Calculated properties

ZnGa14Sn (#123) by DFT (r2SCAN) -> reflectance at a wavelength of 450 nm 93 %, reflectance at a wavelength of 550 nm 93 %, reflectance at a wavelength of 633 nm 93 %, reflectance at a wavelength of 650 nm 92 %
V5Fe (#65) by DFT (r2SCAN) -> reflectance at a wavelength of 450 nm 55 %, reflectance at a wavelength of 550 nm 63 %, reflectance at a wavelength of 633 nm 66 %, reflectance at a wavelength of 650 nm 66 %
Sc2Ga (#194) by DFT (r2SCAN) -> reflectance at a wavelength of 450 nm 40 %, reflectance at a wavelength of 550 nm 46 %, reflectance at a wavelength of 633 nm 50 %, reflectance at a wavelength of 650 nm 51 %
AgAu6Ga2 (#38) by DFT (r2SCAN) -> reflectance at a wavelength of 450 nm 65 %, reflectance at a wavelength of 550 nm 73 %, reflectance at a wavelength of 633 nm 76 %, reflectance at a wavelength of 650 nm 76 %
SrAu2Zn4 (P42/mnm) by DFT (r2SCAN) -> reflectance at a wavelength of 450 nm 64 %, reflectance at a wavelength of 550 nm 67 %, reflectance at a wavelength of 633 nm 67 %, reflectance at a wavelength of 650 nm 67 %
La2RhPt4Ga3 (P-4m2) by DFT (r2SCAN) -> reflectance at a wavelength of 450 nm 47 %, reflectance at a wavelength of 550 nm 57 %, reflectance at a wavelength of 633 nm 58 %, reflectance at a wavelength of 650 nm 58 %
LaAg4Al8 (#139) by DFT (r2SCAN) -> reflectance at a wavelength of 450 nm 67 %, reflectance at a wavelength of 550 nm 66 %, reflectance at a wavelength of 633 nm 66 %, reflectance at a wavelength of 650 nm 66 %
CsHg3F9 (P6/mmm) by DFT (r2SCAN) -> reflectance at a wavelength of 450 nm 6 %, reflectance at a wavelength of 550 nm 19 %, reflectance at a wavelength of 633 nm 28 %, reflectance at a wavelength of 650 nm 29 %
SrY4Ag5 (#123) by DFT (r2SCAN) -> reflectance at a wavelength of 450 nm 36 %, reflectance at a wavelength of 550 nm 35 %, reflectance at a wavelength of 633 nm 52 %, reflectance at a wavelength of 650 nm 55 %
Sr2Cu4AsP3 (P-4m2) by DFT (r2SCAN) -> reflectance at a wavelength of 450 nm 36 %, reflectance at a wavelength of 550 nm 25 %, reflectance at a wavelength of 633 nm 36 %, reflectance at a wavelength of 650 nm 39 %
RhPdBi (P4/nmm) by DFT (r2SCAN) -> reflectance at a wavelength of 450 nm 54 %, reflectance at a wavelength of 550 nm 57 %, reflectance at a wavelength of 633 nm 63 %, reflectance at a wavelength of 650 nm 65 %
Th2AuSi3 (#187) by DFT (r2SCAN) -> reflectance at a wavelength of 450 nm 50 %, reflectance at a wavelength of 550 nm 56 %, reflectance at a wavelength of 633 nm 56 %, reflectance at a wavelength of 650 nm 56 %